Compound; Space group; lab value; Functional; Remark; Result
GaLi₂Ni₅; I4/mmm; -; DFT (PBE); -; B0 126 GPa
CsNi₂Te₂; I4/mmm; -; r2SCAN meta-GGA; the magnetic order is undecided; total magnetic moment per atom 0.31 μB/atom
RbAuBr3Cl; Pc; -; HSE06 hybrid DFT; -; calculated energy gap 2.47 eV
Co₆MnW; P-6m2; -; r2SCAN meta-GGA; -; "ρ 10.70 g/cm^3; cohesive energy of the solid 4.81 eV per atom; D(EF) 0.72 per eV per atom"
YBiCl6; P-3; -; PET-MAD, harmonic (on a structure that the potential relaxed and DFT didn't); -; "wavenumber of the lowest-lying q = 0 optical phonon computed with an ML potential (negative for an unstable mode) 43 cm^-1; ω_max(Γ) (MLIP, no LO-TO splitting) 266 cm^-1; lowest vibrational wavenumber among modes that double the unit cell (machine-learned force field, negative when imaginary) 15 cm^-1; frequency of the most unstable phonon mode with a machine-learned interatomic potential (negative, or 0 if all modes are stable) 0 cm^-1; upper limit of the phonon spectrum predicted by an ML potential 291 cm^-1; mean phonon frequency ⟨ω⟩ (MLIP) 156 cm^-1"
scheelite strontium tungstate; I4₁/a; density 6.35 g/cm³ (scheelite, calculated from X-ray cell); DFT (PBE); -; "ρ 6.10 g/cm^3; formation energy with respect to competing phases -138 meV atom⁻¹; cohesive energy of the solid 6.44 eV per atom"
YGaF6; R-3; -; DFT (PBE); -; calculated energy gap 6.52 eV
Ba7O4I6; P-1; -; r²SCAN+rVV10; -; formation energy per atom -2.46 eV per atom
CoO₆U₂; C2/c; -; r²SCAN+U; -; formation energy per atom -3.07 eV per atom
BiF₆Tl; R-3m; -; HSE06 hybrid DFT; -; "calculated Eg (direct) 4.22 eV; ρ 5.75 g/cm^3; formation energy with respect to competing phases 186 meV atom⁻¹"
Cu₄HoPb; F-43m; -; r2SCAN meta-GGA; -; "ρ 10.75 g/cm^3; formation energy with respect to competing phases 123 meV atom⁻¹; D(EF) 0.45 per eV per atom"
CsS₂Y; R3m; -; HSE06 hybrid DFT; -; calculated energy gap 3.26 eV
KNi2As4; I4/mmm; -; DFT (PBE); -; atomic volume 21.5 Å³/atom
ordered PBr₁.₅Cl₁.₅; P1; -; r²SCAN+D4; -; formation energy per atom -0.62 eV per atom
Mg3WO6; R-3; -; r2SCAN meta-GGA; -; "ρ 5.38 g/cm^3; formation energy with respect to competing phases 33 meV atom⁻¹; cohesive energy of the solid 5.76 eV per atom"
LiMn2CuN; P4/mmm; -; DFT (PBE); -; "ρ 5.80 g/cm^3; formation energy with respect to competing phases 54 meV atom⁻¹; cohesive energy of the solid 3.86 eV per atom; D(EF) 0.52 per eV per atom"
AsCeSe; P4/nmm; -; r2SCAN meta-GGA; -; formation energy per atom -1.70 eV per atom
CaCuScTe3; Cmcm; -; r²SCAN+rVV10; -; formation energy per atom -1.24 eV per atom
SrRh2GeAs; I4mm; -; DFT (PBEsol); -; formation energy per atom -0.82 eV per atom
half-Heusler HfPtSn; -; -; r2SCAN meta-GGA; -; "elastic shear modulus 74 GPa; Young's modulus (Y) 190 GPa"
Cr2O3F; Amm2; -; r²SCAN+U; -; "ρ 4.74 g/cm^3; D(EF) 0.166 per eV per atom"
BBeNi₃Y; P6/mmm; -; r2SCAN meta-GGA; -; atomic volume 11.7 Å³/atom
CaGa₄Ir₄; P4/mmm; -; r2SCAN meta-GGA; -; atomic volume 16.4 Å³/atom
Co₅Fe₄Ti; P4/m; -; r2SCAN meta-GGA; -; "ρ 7.96 g/cm^3; formation energy with respect to competing phases 16 meV atom⁻¹; cohesive energy of the solid 4.94 eV per atom; D(EF) 0.36 per eV per atom"